Calculated properties

Within PBEsol, a (001)-oriented film of AgMg2 (thickness: approx. 10 Å) is found to have an average DOS within approximately ±0.2 eV of the Fermi level of 0.321 states/eV per atom.
B2 AgSc was studied in PBEsol, where its average DOS within approximately ±0.2 eV of the Fermi level equals 0.867 states/eV per atom and its average Fermi velocity equals 4.266 10⁵ m/s.
The (10-10) surface plane of MgZn2-type Mg2Ba (film 11.4 angstroms in thickness) was studied in r2SCAN, where its average DOS within approximately ±0.2 eV of the Fermi level equals 0.908 states/eV per atom.
Within PBE, a (001) film of PtNi2 (about 12 Å thick ({110} on the underlying cubic axes)) is found to have an average DOS within approximately ±0.2 eV of the Fermi level of 1.633 states/eV per atom, a spin polarization near EF of -67.04 % and a max. atomic spin moment ms of 0.811 Bohr magnetons.
The (100) surface plane of C54 titanium digermanide (film 5.1 angstroms in thickness) was studied in WC, where its average DOS within approximately ±0.2 eV of the Fermi level equals 0.507 states/eV per atom.
Within PBEsol, the (110) surface of RuNiCu3 (I4mm) (5.3 Å film) is found to have an average DOS within approximately ±0.2 eV of the Fermi level of 1.206 states/eV per atom.
A (100)-oriented film of VO2 (vanadium(IV) oxide) (around 11 angstroms thick, outermost oxygen swapped out for selenium) was studied in r2SCAN, where its average DOS within approximately ±0.2 eV of the Fermi level equals 0.361 states/eV per atom, its spin polarization near EF equals 86.73 % and its max. atomic spin moment ms equals 1.406 Bohr magnetons.
The (010) surface plane of NbTa2C3 (#71) (film 4.5 angstroms in thickness) was studied in LDA (remark: doubtful: the k-mesh, or the interpolation on it, may be too coarse), where its average DOS within approximately ±0.2 eV of the Fermi level equals 0.343 states/eV per atom.
Within PBEsol, the (110) surface of Fe2CoNi (P4/mmm) (8.1 Å film) is found to have an average DOS within approximately ±0.2 eV of the Fermi level of 0.794 states/eV per atom, a spin polarization near EF of -61.98 % and a max. atomic spin moment ms of 2.878 Bohr magnetons.
Within optB88-vdW, an isolated sheet of NbSe2 (niobium(IV) selenide) (#194) (thickness of 3 layers) is found to have an average DOS within approximately ±0.2 eV of the Fermi level of 0.946 states/eV per atom.
Within r2SCAN, the (110) surface plane of Pd4Pt2GeSi2 (#38) (film 5.2 angstroms in thickness) is found to have an average DOS within approximately ±0.2 eV of the Fermi level of 0.413 states/eV per atom.
The (10-10) surface of TiPdGe (P-62m) (13.2 Å film) was studied in PBEsol (remark: doubtful), where its average DOS within approximately ±0.2 eV of the Fermi level equals 0.522 states/eV per atom.
PbSn2Si (#160) was studied in PBEsol, where its average DOS within approximately ±0.2 eV of the Fermi level equals 0.126 states/eV per atom.
Within r2SCAN, a (111)-oriented film of Sn (elemental tin) (around 8 angstroms thick, outermost tin swapped out for antimony) is found to have an average DOS within approximately ±0.2 eV of the Fermi level of 0.553 states/eV per atom.
The (10-10) surface plane of Al3Cu (#164) (film 9.6 angstroms in thickness) was studied in PBE, where its average DOS within approximately ±0.2 eV of the Fermi level equals 0.319 states/eV per atom.
Within PBE, a (001)-oriented film of Pt4Ru (approximately 14 Å thick, {110} in cubic notation, with nickel replacing the outermost platinum) is found to have an average DOS within approximately ±0.2 eV of the Fermi level of 1.329 states/eV per atom.